Calculated properties

HSE06 hybrid DFT predicts that a $\mathrm{Si_{Zr}}$ center in monoclinic zirconium oxide (No. 14) (spin state with total moment 0 μB for defect charge 0 and 1 μB for defect charge -1, metastable form of the defect at charge -1) (remark: such energies were too low in their lab check) has a vertical excitation energy from the defect level to the CBM, initial charge state -1 of 1.01 eV.

LAK on r²SCAN geometries predicts that ZnO (P63mc) with Si on 2.78% of the Zn sites (1.2×10²¹ cm⁻³) (periodic array of neutral dopants, at the undoped r2SCAN lattice, no spin-orbit coupling) (remark: not checked against measurements) has a free-electron count per dopant of 2.

RPBE//rev-vdW-DF2 gives an adlayer of dmap on Si-terminated NiSi2(111) (1.54 nm² cell, dmap: 1-dimethylamino-2-propoxide) (remark: not checked against measurements) a mean formation energy per adsorbate at 0.7 per nm², referenced to CH$_4$(g), H$_2$O(g), NH$_3$(g) and H$_2$(g) of 5.06 eV, a mean formation energy per adsorbate at 1.3 per nm², referenced to CH$_4$(g), H$_2$O(g), NH$_3$(g) and H$_2$(g) of 5.11 eV, a mean formation energy per adsorbate at 2.0 per nm², referenced to CH$_4$(g), H$_2$O(g), NH$_3$(g) and H$_2$(g) of 5.15 eV, a mean formation energy per adsorbate at 2.6 per nm², referenced to CH$_4$(g), H$_2$O(g), NH$_3$(g) and H$_2$(g) of 5.32 eV, a mean formation energy per adsorbate at 3.3 per nm², referenced to CH$_4$(g), H$_2$O(g), NH$_3$(g) and H$_2$(g) of 5.53 eV and a mean formation energy per adsorbate at 3.9 per nm², referenced to CH$_4$(g), H$_2$O(g), NH$_3$(g) and H$_2$(g) of 5.89 eV.

r2SCAN meta-GGA gives a $\mathrm{Rh_{Ge}}$ center in Ge (germanium) (overall spin moment 1 μB when the defect charge is 0, 0 μB when it is -1) a configuration coordinate displacement ΔQ for the 0/-1 transition of 5.98 amu^½ Å and a largest single-atom relaxation between charge states 0 and -1 of 0.26 Å.